Within scalar-relativistic CCSD(T), the isolated neutral Be–Tl diatomic system (lowest electronic state found, relative to the separate atoms) (remark: not checked against measurements; lacks spin-orbit coupling, which matters here) is found to have an interatomic potential energy U(r) at r = 1.3 Å of 15.48 eV, an interatomic potential energy U(r) at r = 1.4 Å of 10.63 eV, an interatomic potential energy U(r) at r = 1.5 Å of 7.325 eV, an interatomic potential energy U(r) at r = 1.6 Å of 5.068 eV, an interatomic potential energy U(r) at r = 1.8 Å of 2.218 eV and an interatomic potential energy U(r) at r = 2 Å of 0.647 eV.

gaseous NH2SiH2OSiH2OH was studied in ωB97X-D3(BJ), where its total dipole moment equals 2.98 D.

A gain peak (mostly the antisymmetric deformation of CH3 bonded to Si) in the infrared difference spectrum (after less before, reacting groups only, field normal to the surface, 20 cm-1 line width) of the step O-H* + SiMe3(NMe2) → O-SiMe3* + HNMe2 on hydroxylated m-ZrO2(-111) with 4.5 bridging OH/nm² (1.3 nm² cell) was studied in r²SCAN+rVV10 (remark: such values missed their lab check in r2SCAN+rVV10; the product may have lower forms), where its harmonic frequency ω equals 1460 cm-1.

Within HSE06-D3(BJ)//r²SCAN+rVV10, the etch step (*O)3Si(CH3) + HCl(g) → (*O)3SiCl + CH4(g) (HCl replacing CH3) on α-cristobalite SiO2(101) with 4.9 Si-CH3 per nm² (1.63 nm² cell) is found to have an E_LUMO of the reacted slab (E_vac = 0, any gas product removed) of -0.83 eV.

Within r²SCAN+rVV10, Ti(NMe2)4 adsorbed on a free monolayer of h-BN (coverage 0.74 per nm², intact) is found to have a shortest nonbonded distance from H of the adsorbed species to B of the substrate surface of 2.73 Å and a maximum change in Ti–N bond length upon adsorption of -0.016 Å.

Within HSE06-D3(BJ)//r²SCAN+rVV10 with a ωB97M-V cluster correction, the etch step (*Si)3Si(OH) + H2O(g) + H2O(g) → (*Si)2Si(OH)2 + *SiH + H2O(g) (H2O breaking the Si-Si back bond, with a second H2O as the proton's relay) on H-terminated Si(111) (one H per surface Si atom) (1.15 nm² cell) (remark: not checked against measurements) is found to have a co-adsorption energy of the two reactant molecules (negative if bound) of -0.81 eV, a ΔE_rxn with reactants and products at infinite separation of -0.10 eV, a reaction energy from separated reactants to adsorbed products of -0.35 eV and a desorption energy E_des of the volatile product of 0.25 eV.

Within scalar-relativistic Hartree-Fock, an isolated pair of neutral Re and Pt atoms (lowest electronic state found, head-on collision, by centre-of-mass energy) (remark: not checked against measurements) is found to have a distance of closest approach r0 at E = 1000 eV of 0.773 Å and a distance of closest approach r0 at E = 3000 eV of 0.586 Å.

Within ωB97M-V//PBE0-D3(BJ), the gas-phase reaction Si(nPr)(OMe)3 + H2O → Si(nPr)(OH)(OMe)2 + MeOH (remark: not checked against measurements; the barrier from the reactants' complex may be much higher) is found to have an apparent enthalpy barrier of the single step at 298 K, relative to infinitely separated reactants of 91.3 kJ mol⁻¹, a single-step activation free energy from separated reactants at 298 K and 1 bar of 147 kJ mol⁻¹, a single-step activation free energy from separated reactants at 500 K and 1 bar of 182 kJ mol⁻¹ and a single-step activation free energy from separated reactants at 700 K and 1 bar of 216 kJ mol⁻¹.

Within DD-PBE0 on HSE06 geometries, an interstitial nickel atom (Ni_i) in monoclinic hafnia (space group P2_1/c) (charge -1, spin 1/2, about C1 symmetry, nucleus: Hf with 7 O at 2.10 to 2.26 Å and 1 Ni at 2.71 Å, 2.71 Å from the atom with the most spin) (remark: hardly checked against measurements for such a metal; this charge is never the stable one; the orbital term is left out, and may be large; the isotropic part lacks core polarization) is found to have a ¹⁷⁷Hf Fermi contact hyperfine interaction of -9.12 MHz and a ¹⁷⁷Hf anisotropic hyperfine parameter b (A∥ = a + 2b) of 0.59 MHz.

Mo at the symmetric Σ9 (221)[1-10] tilt GB in Cu (fcc) (1.3 solute atoms per nm²) was studied in DFT-PBEsol (remark: the same calculation in r2SCAN missed its lab check), where its strongest-binding-site segregation energy, relative to the most stable site in bulk Cu (negative if bound) equals -0.20 eV.

P substituting for Co at the coincidence interface of Si-terminated CoSi2(111) with Ti(0001) (one solute atom per 0.86 nm², matched at 7:12 surface cells, rotated by 10.9°, Ti strained by -2.2% and -2.2%) was studied in RPBE (remark: the same calculation in r2SCAN missed its lab check; an idealized interface, with no sites tried inside the Ti; the partner has distorted; the fracture surfaces are metastable; the interface was relaxed in a higher electronic state; the conductor would break within itself first), where its ΔW_sep per solute atom (Rice-Wang), solute on the CoSi2 fracture surface, negative for embrittlement equals -1.17 eV.

an O vacancy near the interface of SiO2 on the polar faces of Al0.25Ga0.75N (1.0 Å into the amorphous SiO2 from interface 1, the metal face, (0001), of Al0.25Ga0.75N against SiO2, total charge 0, reaction: the O vacancy + H2 → 2 H on its cations) was studied in HISS (remark: one path at one site in one model; not checked against measurements), where its energy of the transition state with respect to the neutral site plus free H2 equals 1.18 eV and its EFS relative to neutral site + H2(g) equals -0.39 eV.

Within r²SCAN+rVV10, a bare CoO(100) surface (1.42 nm² cell) is found to have a highest occupied energy level of the slab with respect to vacuum of -4.02 eV and a vacuum-aligned CBM energy of the slab of -2.96 eV.

Within r²SCAN+rVV10//rev-vdW-DF2, cyclopentadiene adsorbed on Hf/N-terminated HfN(100) (remark: the same calculation in rev-vdW-DF2 missed its lab check; the program warned about an electronic state) is found to have an adsorption energy E_ads (negative = bound) of -2.26 eV and a formation energy w.r.t. CH4(g) + H2(g) of 4.50 eV.

the first transition state in the aqueous cleavage of the Si-O bond of Si(CH3)2(OH)-OSi(OH)3 (a cluster model of a low-k organosilicate) by OH⁻ (3 further explicit waters, etchant at 1 mol/L, associative path; at this point: Si-O forms) was studied in ωB97M-V/SMD//B3LYP-D4, where its WBI(Si–O_leaving) equals 0.71, its IAO partial charge of the central Si equals 1.69 e, its IAO atomic charge on the departing O atom equals -1.01 e and its Wiberg bond index (WBI) for the incipient Si–O bond equals 0.20.

an extra Bi atom in amorphous W2N (relaxed from the largest voids, mean over sites) was studied in PBEsol on r²SCAN geometries (remark: the same calculation in r2SCAN missed its lab check; a learned potential made the glass; some hops end in hardly any well; some hops don't start from their lowest state; single hops understate the barrier to diffusion), where its energy barrier of the most facile single hop equals 3.41 eV and its saddle-point solution energy of the lowest-barrier hop vs. bulk Bi equals 4.94 eV.

An O atom (bonded to 2 In, 1 Ga and 1 Zn; 3.48 Å from the defect) at interstitial H (charge -1; as a hydroxyl; nearest metals Zn at 2.2 Å, In at 2.4 Å, In at 2.6 Å, Ga at 2.7 Å and Zn at 3.2 Å) in amorphous oxide with a metal composition of In:Ga:Zn = 4:1:1 was studied in HSE06 on r²SCAN geometries (remark: such values missed their lab check; a learned potential made the glass; the structure isn't a minimum in HSE06; metals trap two of the electrons, and in HSE06 such forms are almost never as stable as charge +1; includes a lasting rearrangement of the glass), where its ¹⁷O C_Q equals -3.24 MHz.

A Si atom (bonded to 1 O at 1.66 Å and 4 C at 1.87 to 2.01 Å; bonded to the added C; 0.3 Å into the 4H-SiC from the interface at the C face (000-1) of 4H-SiC) at interstitial C (charge -1; spin moment 1 μB; 2.2 Å into the 4H-SiC from the interface at the C face (000-1) of 4H-SiC) in a stack of SiO2 on the polar faces of 4H-SiC was studied in PBEsol ΔSCF on HSE06 geometries (remark: atoms' shifts narrowly missed their lab check; one small model of the interface; the frozen core made Si's shifts 12% too large in test molecules), where its Si 2p core-level shift in the initial-state approximation, with respect to the same atom in the absence of the defect equals -0.21 eV and its final-state term of ΔEB(Si 2p) relative to the same atom in the defect-free model equals 0.05 eV.

Within rev-vdW-DF2, an ordered monolayer of the carboxylic acid C7H6O2 (R-COOH → RCOO* + H*, R = phenyl, H* on a surface anion) on bare (101)-oriented anatase TiO2 substrate (remark: not checked against measurements; a small difference, which magnifies errors) is found to have a reaction energy ΔEr per molecule inserted into the monolayer (from 2.58 to 3.45 molecules/nm², negative if downhill) of -1.7 eV.

the Σ3 (33-2)/(-1 -1 14)[1-10] asymmetric tilt grain boundary in bcc Ta was studied in DFT-PBEsol (remark: not checked against measurements), where its W_sep equals 5.02 J m-2.

Within TASK on r²SCAN geometries, zirconium-doped R3m InGaZnO4 with a dopant concentration of 1.4×10²¹ cm⁻³ (11.1% of the gallium sites) (crystal with Ga and Zn in separate layers, periodic array of neutral dopants, at the undoped r2SCAN lattice, no spin-orbit coupling) (remark: not checked against measurements) is found to have a scattering potential of the dopant for conduction electrons (product of cell volume and r.m.s. matrix element, wave vector change 0.73 Å⁻¹, 1.51 eV from the band edge) of 57 eV Å³.

gaseous SiMe3(OiPr) (name: isopropoxytrimethylsilane) was studied in ωB97X-D3(BJ), where its shortest Si–C bond length (central atom to ligand) equals 1.861 Å, its maximum Si–C distance (central atom to ligand) equals 1.871 Å, its d(Si–O) equals 1.656 Å, its narrowest C–Si–C angle equals 109 °, its widest C–Si–C angle equals 111 ° and its smallest C–Si–O valence angle equals 106 °.

Within DFT-r2SCAN, an O atom (bonded to 1 In and 2 Ga; 3.22 Å from the defect) at an O vacancy (charge +2; the missing O was bonded to 2 In and 1 Ga; nearest metals In at 2.2 Å, In at 2.4 Å, Ga at 2.8 Å, Ga at 3.1 Å and Ga at 3.4 Å) in non-crystalline In-Ga oxide of metal composition In:Ga = 1:1 (remark: not checked against measurements; a learned potential made the glass; includes a lasting rearrangement of the glass; without the cell's charged background, about 0.2 eV higher per unit of positive charge; with the core hole its sign may differ) is found to have an O 1s binding energy shift without final-state effects, relative to the O average in the defect-free film of 0.25 eV and an initial-state chemical shift of the O 1s XPS binding energy from the same atom's defect-free value of 0.18 eV.

ZrO2 in the monoclinic P21/c phase, Sc substituting on 3.12% of cation sites and Cl on 1.56% of anion sites (stress-free, one quasi-random Zr31ScO63Cl cell) was studied in DFT (LDA) (remark: not checked against measurements), where its mean high-frequency relative permittivity equals 5.35.

Within (RPA+rSE)@PBEsol//r²SCAN+rVV10, the reaction 1/2 H2(g) → H(surface) on initially clean InP(110) after adsorption of 10.9 H atoms per nm² (1.47 nm² cell) (remark: r2SCAN+rVV10 missed its lab check on metals; a rebuilt layer, which a real surface needn't reach) is found to have a cumulative average reaction energy up to this coverage, starting from zero of -0.02 eV.

Within scalar-relativistic r²SCAN, the isolated neutral He–Hg diatomic system (lowest electronic state found, relative to the separate atoms) (remark: not checked against measurements) is found to have an interatomic potential energy U(r) at r = 0.8 Å of 59.96 eV, an interatomic potential energy U(r) at r = 0.9 Å of 38.83 eV, an interatomic potential energy U(r) at r = 1 Å of 25.66 eV, an interatomic potential energy U(r) at r = 1.1 Å of 17.26 eV, an interatomic potential energy U(r) at r = 1.2 Å of 11.82 eV and an interatomic potential energy U(r) at r = 1.3 Å of 8.241 eV.

Within CCSD(T)//ωB97X-D3(BJ), dissociative ionization of gas-phase SiF3Br by electron impact to give SiF3⁺ + Br + 2e⁻ (remark: not checked against measurements) is found to have a minimum energy thermochemically required for the reaction at 0 K of 13.32 eV.

Within LDA on rescaled PBEsol geometries, the (2 1 0) surface of Mo (molybdenum) (space group Im-3m) (unreconstructed, vicinal to (110)) (remark: not checked against measurements) is found to have a WF of 4.4 eV. Measurements on Mo (Im-3m) find a work function of 4.37 eV.

a single O2 molecule in an interstitial position in amorphous In2O3 was studied in DFT-r2SCAN (remark: a learned potential made the glass; not checked against measurements, and a related check on crystals missed), where its site-to-site spread (1σ) in the 0/-2 transition level for sites next to voids equals 0.27 eV, its site-to-site spread (1σ) in the 0/-1 transition level for sites next to voids equals 0.48 eV and its site-to-site spread (1σ) in the -1/-2 transition level for sites next to voids equals 0.19 eV.

Within DFT-r2SCAN, an H atom (neighbours Zn at 1.76 Å (which has 2 O), In at 1.98 Å (5 O); nearest O at 2.57 and 2.75 Å) at an O vacancy holding one H (charge -1; as H on metal; the missing O was bonded to 2 In and 2 Zn; nearest metals Zn at 1.5 Å, In at 2.1 Å, In at 2.2 Å, Zn at 2.4 Å and In at 3.4 Å) in amorphous oxide with a metal composition of In:Ga:Zn = 2:1:1 (remark: such values missed their lab check, which had only other elements; a learned potential made the glass; it may ionize in a larger cell; metals trap two of the electrons, and in HSE06 such forms are almost never as stable as charge +1) is found to have a ²H quadrupole coupling C_Q (eQV_zz/h) of -0.030 MHz and an electric-field-gradient (EFG) asymmetry η of 0.87.

Within ωB97M(2) with measured sublimation enthalpies and rev-vdW-DF2's formation energy of the solid, the reaction MoI4(g) + 6 SiH2I2(g) → MoSi2(s) + 4 SiI4(g) + 6 H2(g), per MoI4 consumed (remark: the same calculation in ωB97M-V missed its lab check) is found to have a reaction enthalpy at 298 K of -3.95 eV.

A substitutional oxygen impurity at the phosphorus site (OP) in c-boron phosphide (neutral, 1 unpaired electron, 1e20 defects/cm³) was studied in PBEsol (partly with r²SCAN force constants) + T-matrix and Boltzmann transport (remark: the same calculation in r2SCAN missed its lab check; leaves out scattering by the defect's spin or reorientation; from a small supercell, whose images affect the defect strongly), where its average defect scattering rate of 1.5 THz phonons from mass contrast alone equals 0.0087 ns⁻¹, its average defect scattering rate of 2 THz phonons from mass contrast alone equals 0.028 ns⁻¹, its average defect scattering rate of 3 THz phonons from mass contrast alone equals 0.14 ns⁻¹, its average defect scattering rate of 4 THz phonons from mass contrast alone equals 0.47 ns⁻¹, its average defect scattering rate of 6 THz phonons from mass contrast alone equals 3.1 ns⁻¹ and its average defect scattering rate of 8 THz phonons from mass contrast alone equals 14 ns⁻¹.